Calculated properties

According to DFT-PBEsol, Sr2Na4Se3S (Cm) has an average bond length from S to its 7 closest atoms of 2.928 Å and an average bond length from Se to its 7 closest atoms of 2.985 Å.